With HSE06, we obtain for ScPt₂Ga (space group P4/mmm, tetragonal) an elastic modulus C13 of 101.0 GPa, an elastic modulus C33 of 342.7 GPa, an elastic modulus C44 of 53.23 GPa, an isotropic Poisson ratio (VRH) of 0.346, a vL (polycrystal) of 4.337 km s⁻¹ and a speed of sound (shear waves, polycrystal) of 2.102 km s⁻¹.
With r2SCAN, we obtain for Na₂AgCuSe₂ (space group P6̄m2, hexagonal) a mean atomic volume of 21.3 Å³/atom.
With r2SCAN, we obtain for Fr₂Cs₃RbH₆ (space group Cm, monoclinic) a static dielectric constant ε0 of 9.2.
Calculations on CuAgS₂C₂O₆F₆ (space group R3, rhombohedral) with HSE06+D3(BJ) yield a formation enthalpy of -1.30 eV atom⁻¹.
Calculations on CdZn₆S₇ (space group R3m, rhombohedral) with Stillinger-Weber (force field) yield a lowest optical phonon frequency at Γ (imaginary shown as negative) of 33.66 cm⁻¹.
Calculations on CaMo₂O₄ (space group I4₁/amd, tetragonal) with PBEsol+DMFT yield a max. long-lived d moment (PM state) of 1.678 μ_B and a largest equal-time local magnetic moment of any d shell of 2.191 μ_B.
Calculations on Ti₂CoAl₃ (space group P4/mmm, tetragonal) (lattice fixed to that of Mn₂CoAl₃) with r2SCAN yield a mean nearest-neighbour (NN) spacing of 2.521 angstrom and a ⟨d⟩ from the Ti site to its 12 NNs of 2.708 angstrom.
Calculations on Ag₂AlGaS₂Te₂ (space group P1, triclinic) with PBEsol yield a bulk elastic modulus of 59 GPa.
With mBEEF, we obtain for MoVC (space group I-42d) (remark: doubtful: it includes the strain energy of another functional's geometry) a formation enthalpy of -0.21 eV atom⁻¹.
With SevenNet-0 (machine-learned potential), we obtain for Nb₃Hg (space group Pm3̄n, cubic) a bulk elastic modulus of 178 GPa.
With PBEsol, we obtain for Ag₂HgSiS₄ (space group I4̄2m, tetragonal) an average electron effective mass of 0.13 m_0.
With r2SCAN+D3(BJ), we obtain for Te₂Se (space group R3m, rhombohedral) (biaxial ε∥ = -3%, (0001) plane) an out-of-plane strain normal to (0001) of 2.268 %.
With vdW-DF3-opt1, we obtain for calcium carbide-III a lowest optical phonon frequency at Γ (imaginary shown as negative) of 94.34 cm⁻¹.
With LAK, we obtain for ordered Ge₀.₃₇₅Si₀.₆₂₅ (space group R3m, rhombohedral) a computed energy band gap of 0.97 eV.
With r2SCAN+D3(BJ)-ATM+SOC, we obtain for Cs₂SnBr₂Cl₂I₂ (space group Fmmm, orthorhombic) a formation enthalpy of -1.59 eV atom⁻¹.
Calculations on TiAl₅Mo₃Ni₃ (space group Cmm2, orthorhombic) with HISS yield a mean atomic volume of 13.4 Å³/atom.
Calculations on ordered Al₀.₂₅In₀.₇₅N (space group P4̄3m, cubic) with EV93 yield a computed energy band gap of 0.75 eV.
With r2SCAN, we obtain for CoPdAu2In (space group P3m1) (remark: not the ground state) a cell parameter a of 4.310 angstrom, a unit-cell parameter c of 5.663 angstrom, a calculated density of 12.29 g cm⁻³ and a mean nearest-neighbour (NN) spacing of 2.677 angstrom.
Calculations on CoNiAgIr (space group Pmm2, orthorhombic) (lattice fixed to that of CoNiAgCu) with PBEsol yield a lowest optical phonon frequency at Γ (imaginary shown as negative) of 107.5 cm⁻¹.
With GFN1-xTB (tight binding), we obtain for ordered Sn₀.₂₅Si₀.₇₅ (space group Cm, monoclinic) (biaxial ε∥ = +1.5%, (001) plane) a mean atomic volume of 24.5 Å³/atom.
Calculations on L1₂-ordered Pd₃Ag (biaxial ε∥ = -1.5%, (001) plane) with r2SCAN yield a calculated density of 11.60 g cm⁻³, a mean nearest-neighbour (NN) spacing of 2.752 angstrom, a shortest center-to-vertex distance in the Ag coordination polyhedron of 2.752 angstrom, a largest Ag–ligand distance in the first coordination shell of 2.803 angstrom and an out-of-plane strain normal to (001) of 2.104 %.
With MVS, we obtain for AlRhF₆ (space group R3̄, rhombohedral) (remark: doubtful) a direction-averaged hole mass mh (harmonic mean) of 6.143 m_0.
With r2SCAN, we obtain for LaYO₂H₂ (space group P4̄m2, tetragonal) (m/n superlattice, m = 2, n = 2) a ⟨ε∞⟩ of 4.487, a mean long-wavelength refractive index of 2.118 and a birefringence (ne − no) of 0.006.
With RPA@r2SCAN, we obtain for MgPd₂Ga (space group Fm3̄m, cubic) a formation enthalpy of -0.74 eV atom⁻¹.
Calculations on WHf3S8 (space group P-6m2) with optB88-vdW (remark: without LO-TO splitting) yield a highest optical phonon frequency at Γ of 398 cm⁻¹.
With SG4, we obtain for In₂GeTe (space group I4̄2d, tetragonal) (+1.6% biaxial strain in (001), no Poisson relaxation) a lowest optical phonon frequency at Γ (imaginary shown as negative) of 37.18 cm⁻¹.
With MACE-MPA-0 (machine-learned potential), we obtain for MgGa₂HfO₆ (space group R3, rhombohedral) (+2.4% strain along the [112̄0] axis, no transverse cell relaxation) a ΔE vs. the undeformed cell of 5.348 meV per atom and a uniaxial tensile stress (negative in compression) of 6.438 GPa.
With HSE06, we obtain for NaGeN (space group P6₃mc, hexagonal) a computed min. direct gap of 3.029 eV.
Calculations on SrZrGe₂O₇ (space group C2, monoclinic) with rigid-ion Morse (force field) yield a mean atomic volume of 14.2 Å³/atom.
Calculations on zirconium trisulfide (space group P2₁/m, monoclinic) (biaxial ε∥ = -1.2%, (001) plane) with LDA yield a mean atomic volume of 19.2 Å³/atom.
Calculations on LaNbAl₄ (space group F4̄3m, cubic) (lattice fixed to that of ScNbAl₄) with HSE06 (remark: without LO-TO splitting) yield a highest optical phonon frequency at Γ of 519 cm⁻¹.
With CHGNet 0.3.0 (machine-learned potential), we obtain for chalcopyrite AgInS2 (space group I-42d) (+1.5% shear strain between [100] and [001]) a ΔE vs. the undeformed cell of 0.105 meV per atom and a σ_shear of 0.103 GPa.